Simulation summary

| crystal | space group | functional | computed band-gap energy [eV] | experiment |
|---|---|---|---|---|
| ordered Sn<sub>0.5</sub>Ge<sub>0.5</sub>Se | R3m, No. 160 | DFT-HSE06 | 0.44 | - |
| ordered CdTe<sub>0.2</sub>S<sub>0.8</sub> | I-4m2, No. 119 | G0W0 with spin-orbit coupling | 1.53 | CdTe0.2S0.8 (alloy, wurtzite, P63mc): optical gap = 2.0 eV (film, direct allowed transition, optical transmission) |
| Cd<sub>5</sub>OS<sub>4</sub> | I-4m2, No. 119 | DD-RSH-CAM with spin-orbit coupling | 2.30 | - |
| K<sub>2</sub>Cd(SeO<sub>4</sub>)<sub>2</sub>·2H<sub>2</sub>O | P-1, No. 2 | DFT-HSE06 | 5.22 | - |
| alpha-quartz GeO<sub>2</sub> | P3<sub>1</sub>21, No. 152 | DFT-HSE06 | 5.47 | band gap = 6.6 eV (hexagonal, quartz type) |
| BaPbGeO4 | P212121 | DFT-HSE06 | 4.73 | - |
| GdScO<sub>2</sub> | R-3m, No. 166 | DFT-HSE06 | 0.59 | - |
| CuIn<sub>8</sub>As<sub>7</sub>S<sub>32</sub> | I-4, No. 82 | r2SCAN+rVV10 | 0.35 | - |